{"formula": "Ti5Si3", "sg": "P6_3/mcm", "case": "vacancy-mediated Si self-diffusion jump, jump distance 3.88 Å, fractional displacement (0, -0.39, 0.5)", "xc": "RPBE + a wind-force scattering model", "remark": "the same calculation in r2SCAN missed its lab check; may be far off, as the crystal has few carriers; not relaxed in its magnetic state; the calculated sign isn't robust; its sign is often wrong in transition metals; the jump passes through an intermediate minimum", "wind effective charge–resistivity product K for current along the hop direction (negative if the atom is pushed with the electrons) [μΩ·cm]": -146}